Simulation summary

GGA-PBEsol run on Re5Ag3 (Cmm2), on the lattice of Nb5Ag3 finished: D(E) averaged from about 0.2 eV below to about 0.2 eV above E_F = 0.992 states/eV per atom
optPBE-vdW run on SnZrMoSe6 (P3m1) finished: D(E) averaged from about 0.2 eV below to about 0.2 eV above E_F = 0.263 states/eV per atom
WC run on Bi2RuTiO6 (C2/m), at p = 8 GPa finished: D(E) averaged from about 0.2 eV below to about 0.2 eV above E_F = 0.330 states/eV per atom
GGA-PBEsol run on CoCuAl4 (C2/m) finished: D(E) averaged from about 0.2 eV below to about 0.2 eV above E_F = 0.317 states/eV per atom
GGA-PBEsol run on Ti2SiGe3 (C2) finished: D(E) averaged from about 0.2 eV below to about 0.2 eV above E_F = 0.359 states/eV per atom
HSE run on MoIr3 (P63/mmc) finished: D(E) averaged from about 0.2 eV below to about 0.2 eV above E_F = 0.472 states/eV per atom
OFR2 run on LaZn3Al (I4mm) finished: D(E) averaged from about 0.2 eV below to about 0.2 eV above E_F = 0.427 states/eV per atom
BEEF-vdW run on Cd4Sb2Te (I4/mmm) finished: D(E) averaged from about 0.2 eV below to about 0.2 eV above E_F = 0.740 states/eV per atom
LDA run on Al3Te4 (C2/m) finished: D(E) averaged from about 0.2 eV below to about 0.2 eV above E_F = 0.234 states/eV per atom
HSE run on ScCuZnAl (F-43m) finished: D(E) averaged from about 0.2 eV below to about 0.2 eV above E_F = 0.239 states/eV per atom, mean Fermi speed = 9.796 10⁵ m/s, arithmetic mean of the Voigt and Reuss shear moduli = 52.20 GPa, E_VRH = 132.9 GPa, c11 = 138.7 GPa, c12 = 77.25 GPa
r²SCAN run on Ca2LaInSi (I4mm), -1.5% isotropic strain within the (001) plane finished: D(E) averaged from about 0.2 eV below to about 0.2 eV above E_F = 0.920 states/eV per atom, elastic strain energy = 3.404 meV/atom, mean biaxial stress (tension positive) = -1.240 GPa
r²SCAN run on LaYFe2CGe2 (Cm) finished: D(E) averaged from about 0.2 eV below to about 0.2 eV above E_F = 0.500 states/eV per atom